{"compound": "K2Np2O7", "space_group": "Imma", "expt.": "K2Np2O7 (phase not stated): formation enthalpy -2932 kJ/mol (298.15 K)", "method": "r2SCAN meta-GGA", "formation energy relative to the convex hull [meV/atom]": 0.0, "energy of cohesion [eV atom⁻¹]": 5.65, "mass density [g cm⁻³]": 6.06, "energy of formation including the spin-orbit interaction [eV atom⁻¹]": -2.938}
{"compound": "La2RhAu3Al4", "space_group": "P-4m2", "method": "r2SCAN meta-GGA", "Au 5d orbital occupancy per atom": 9.5, "centre of gravity of the occupied Au 5d states with respect to the Fermi energy [eV]": -5.54, "Al 3p orbital occupancy per atom": 2.2, "centre of gravity of the occupied Al 3p states with respect to the Fermi energy [eV]": -2.98}